Simulation summary

formula & space group & case & method & remark & volume strain εV [%] \\
\hline
Ag5AsBr2 & R-3m, No. 166 & at 1 GPa & GGA-PBEsol & - & -2.037 \\
Lu2Pt8GaSb & R3m, No. 160 & at 20 GPa & GGA-PBEsol & - & -8.808 \\
HfNi2Si2 & I4/mmm & at 9 GPa & GGA-PBE & - & -4.547 \\
TiMoN2 & P-6m2, No. 187 & at 6 GPa & GGA-PBE & - & -1.875 \\
LaLuAl2O6 & P4/mmm, No. 123 & at 1.5 GPa & GGA-PBE & - & -0.744 \\
SrSnS3 & R3m, No. 160 & at 1.5 GPa & rev-vdW-DF2 & - & -2.632 \\
TaNbC2 & R-3m, No. 166 & at 1.5 GPa & GGA-PBEsol & - & -0.443 \\
Pb2HfTiO6 & I4mm, No. 107 & at 2.5 GPa & r2SCAN meta-GGA & - & -1.927 \\
Ni2In3 & P-3m1, No. 164 & at 6 GPa & GGA-PBEsol & - & -4.696 \\
IrCo2 & P-3m1, No. 164 & at 10 GPa & GGA-PBEsol & not the ground state & -3.392 \\
nickeline (nickel arsenide) & - & at 10 GPa & GGA-PBEsol & - & -5.481 \\
MoReTe4 & P-6m2, No. 187 & at 6 GPa & rVV10 & - & -11.12 \\